First-principles data

At the optB88-vdW//r²SCAN+rVV10 level, the reaction Mo(CO)6 → Mo(CO)5* + CO on bare amorphous HfO2 (1.19 nm² cell) (remark: not checked against measurements; one patch of a glass that a learned potential made) shows a reaction energy to the adsorbed products, relative to the separated reactants of -0.77 eV, an overall energy change of reaction from isolated reactants to isolated products of -0.53 eV and a product desorption energy of 0.24 eV.

At the transition-state theory on optB88-vdW//r²SCAN+rVV10 level, the reaction 2 PC6H6O3* → PC6H6O2* + PC6H5O3* + HO* at a full inhibitor layer of phenylphosphonic acid (bound by PhPO3H2 → PC6H6O3* + ½ H2; 4.7 per nm²) on Cu(111) (clean surface) (lateral cell area: 1.48 nm²) (remark: r2SCAN+rVV10 missed its lab check on layers' densities and losses; faster ways of decomposing weren't searched; other bonds change too; the product can fall back, so it assumes a further step that takes 1 s; the products may lie far above their lowest places; with estimated vibrations) shows a log10 of the net rate per site in s⁻¹ at 150 °C, ignoring competing reactions of -25.9, a log10 of the net rate per site in s⁻¹ at 250 °C, ignoring competing reactions of -20.9, a log10 of the net rate per site in s⁻¹ at 350 °C, ignoring competing reactions of -17.5 and a log10 of the net rate per site in s⁻¹ at 450 °C, ignoring competing reactions of -15.1.

According to rev-vdW-DF2//r²SCAN+rVV10, the reaction Ru(EtCp)* + H2 → RuH(EtCp)* + H* (with that H on an atom that held the fragment) on amorphous WO3 with 4.1 OH per nm² (a model of tungsten's native oxide), carrying the product of O-H* + Ru(EtCp)(NC4H4) → O-Ru(EtCp)* + pyrrole (1.46 nm² cell) (remark: not checked against measurements; includes a rearrangement of the surface; one patch of a glass that a learned potential made; the reference surface relaxed to a lower form) has an energy barrier with respect to the adsorbed state of 1.29 eV.

At the r²SCAN+rVV10 level, MoCl5 adsorbed on a full inhibitor layer of phenol (bound by phenol → C6H5O* + ½ H2; 2.7 per nm²), less one molecule per cell, on W(110) (clean surface) (lateral cell area: 1.48 nm²) (remark: not checked against measurements) shows an adsorption energy for molecular (undissociated) adsorption, negative if favorable of -4.59 eV.

At the transition-state theory on optB88-vdW//r²SCAN+rVV10 level, the reaction C4H7O2* + H2 → nPrCOOH + H* at a full inhibitor layer of butanoic acid (bound by nPrCOOH + OH* → C4H7O2* + H2O; 0.7 per nm²) on methylated amorphous SiO2 with 2.8 Si-CH3/nm² and 1.4 OH/nm² (model of SiOCH) (1.45 nm² surface unit cell, gas-phase pressure of 10 Pa) (remark: r2SCAN+rVV10 missed its lab check on layers' densities and losses; one patch of a glass that a learned potential made; the slab may have a lower form) shows a log10 of the net rate per site in s⁻¹ at 150 °C, ignoring competing reactions of -15.7, a log10 of the net rate per site in s⁻¹ at 250 °C, ignoring competing reactions of -12.3, a log10 of the net rate per site in s⁻¹ at 350 °C, ignoring competing reactions of -10.0 and a log10 of the net rate per site in s⁻¹ at 450 °C, ignoring competing reactions of -8.3.

According to transition-state theory on optB88-vdW//r²SCAN+rVV10, the reaction [C6H6N]* + TiI4 → I* + [C6H6N]TiI3* at a full inhibitor layer of aniline (bound by aniline → C6H6N* + ½ H2; 4.5 per nm²) on clean TiN(100) (1.78 nm² surface unit cell, gas-phase pressure of 10 Pa) (remark: not checked against measurements; a higher saddle may lie on the way; a product has no bond to the surface, and might desorb; from a constrained structure, not a true saddle; other bonds change too; the product can fall back, so it assumes a further step that takes 1 s; with estimated vibrations) has a log10 of the net rate per site in s⁻¹ at 250 °C, ignoring competing reactions of -18.4, a log10 of the net rate per site in s⁻¹ at 400 °C, ignoring competing reactions of -14.8 and a log10 of the net rate per site in s⁻¹ at 550 °C, ignoring competing reactions of -14.3.

According to transition-state theory on r²SCAN+rVV10, the reaction InCp → In* + C5H5* (InCp = (cyclopentadienyl)indium) at a full inhibitor layer of butanethiol (bound by BuSH → C4H9S* + ½ H2; 5.9 per nm²) on Mo(110) (clean surface) (1.54 nm² surface unit cell, gas-phase pressure of 10 Pa) (remark: not checked against measurements; a higher saddle may lie on the way; from a constrained structure, not a true saddle; other bonds change too; the inhibitors move aside, over an unknown barrier; the top may be a constrained point on the way into the layer; with estimated vibrations) has a log₁₀ of the Arrhenius prefactor for the surface reaction starting from the adsorbed state, in s⁻¹, at 250 °C of 11.7 and a log10 of the first-order rate constant for reaction of the adsorbed species, in s⁻¹, at 250 °C of -9.3.

At the ωB97M-V//r²SCAN+rVV10 level, the reaction Ge-H* + Hf(NEtMe)4 → Ge-Hf(NEtMe)3* + HNEtMe (Hf(NEtMe)4 = tetrakis(ethylmethylamido)hafnium) on Si0.5Ge0.5(100)(2×1) at 1 ML H coverage (one H on each dimer atom) (lateral cell area: 1.22 nm²) (remark: not checked against measurements; one random arrangement of the alloy) shows a reaction energy to the adsorbed products, relative to the separated reactants of -1.22 eV, an overall energy change of reaction from isolated reactants to isolated products of -0.50 eV and a product desorption energy of 0.72 eV.